Calculated properties

1. Au4 Fe1 V1 (Cmmm): DFT (PBEsol) (remark: doubtful) density ρ 15.89 g/cm3, ⟨dNN⟩ 2.714 Å, lattice constant a 3.971 Å, lattice parameter b 11.91 Å, unit cell dimension c 3.951 Å, average distance from the Au site to its 12 nearest neighbors 2.835 Å
2. Ag2 Al1 La1 Pb1 (I4mm), I4mm-ordered, unlike-pair fraction 100%: r2SCAN meta-GGA density ρ 8.255 g/cm3, ⟨dNN⟩ 2.782 Å, lattice constant a 6.504 Å, unit cell dimension c 22.40 Å
3. C2 Co1 Hf1 (P4/nmm): r2SCAN meta-GGA density ρ 11.01 g/cm3, ⟨dNN⟩ 1.771 Å, lattice constant a 3.325 Å, unit cell dimension c 7.133 Å, average distance from the Hf site to its 5 nearest neighbors 2.323 Å
4. Bi1 In2 Se1 (Fd3̄m): DFT (PBEsol) density ρ 7.925 g/cm3, ⟨dNN⟩ 2.977 Å, lattice constant a 12.02 Å
5. Ga1 Hf4 Ni1 (P4/mcc): r2SCAN meta-GGA density ρ 12.45 g/cm3, ⟨dNN⟩ 2.690 Å, lattice constant a 6.543 Å, unit cell dimension c 5.249 Å, average distance from the Ni site to its 10 nearest neighbors 2.703 Å
6. Al1 Ba2 Pd2 (Fdd2): DFT (PBEsol) density ρ 6.581 g/cm3, ⟨dNN⟩ 2.824 Å, lattice constant a 10.62 Å, lattice parameter b 15.78 Å, average distance from the Ba site to its 15 nearest neighbors 3.595 Å
7. Al3 Pt1 Ti2 (R3̄m): r2SCAN meta-GGA density ρ 6.603 g/cm3, ⟨dNN⟩ 2.662 Å, lattice constant a 5.149 Å, unit cell dimension c 12.21 Å, average distance from the Ti site to its 16 nearest neighbors 3.021 Å
8. Ge1 O4 Zr1 (P4̄m2): r2SCAN meta-GGA density ρ 5.910 g/cm3, ⟨dNN⟩ 1.943 Å, lattice constant a 3.432 Å, unit cell dimension c 5.437 Å, average distance from the Zr site to its 4 nearest neighbors 1.979 Å
9. Ag2 Ba2 O2 Te2 Zn1 (I4/mmm): HSE06 hybrid DFT density ρ 6.993 g/cm3, ⟨dNN⟩ 2.615 Å, lattice constant a 4.335 Å, unit cell dimension c 21.31 Å, average distance from the Te site to its 4 nearest neighbors 2.877 Å
10. Be1 Pb2 S1 Te2 (I4/mmm): r2SCAN meta-GGA density ρ 6.388 g/cm3, ⟨dNN⟩ 2.465 Å, lattice constant a 4.607 Å, unit cell dimension c 17.41 Å, average distance from the Be site to its 6 nearest neighbors 2.954 Å
11. As2 Ba1 Zr1 (P6₃/mmc): r2SCAN meta-GGA density ρ 5.860 g/cm3, ⟨dNN⟩ 2.901 Å, lattice constant a 4.088 Å, unit cell dimension c 14.82 Å, average distance from the Zr site to its 6 nearest neighbors 2.787 Å
12. Hg1 Pb2 Se4 Zn1 (Pmmm): r2SCAN meta-GGA density ρ 8.067 g/cm3, ⟨dNN⟩ 2.836 Å, lattice constant a 4.104 Å, lattice parameter b 5.802 Å, unit cell dimension c 8.613 Å, average distance from the Hg site to its 6 nearest neighbors 3.138 Å
13. B2 CdTe: r2SCAN meta-GGA density ρ 7.422 g/cm3, ⟨dNN⟩ 3.267 Å, lattice constant a 3.773 Å, average distance from the Cd site to its 8 nearest neighbors 3.267 Å [measured: CdTe (cubic, F-43m): density = 5.86 g/cm³]
14. Co6 Ni2 Pt1 (P3̄m1): DFT (PBEsol) density ρ 11.03 g/cm3, ⟨dNN⟩ 2.435 Å, lattice constant a 2.522 Å, unit cell dimension c 18.21 Å, average distance from the Co site to its 12 nearest neighbors 2.497 Å
15. C3 Ge2 (C2/m): r2SCAN meta-GGA density ρ 5.540 g/cm3, ⟨dNN⟩ 1.766 Å, lattice constant a 15.83 Å, lattice parameter b 3.135 Å, unit cell dimension c 4.561 Å, conventional unit cell angle β 106.2 °
16. V5Al (C2/m): r2SCAN meta-GGA density ρ 5.728 g/cm3, ⟨dNN⟩ 2.515 Å, lattice constant a 9.202 Å, lattice parameter b 3.122 Å, unit cell dimension c 5.881 Å, conventional unit cell angle β 104.8 °